Task: estimate the DFT-r2SCAN result for Sn₂AgP (R3̄m).
Answer: bulk elastic modulus 67 GPa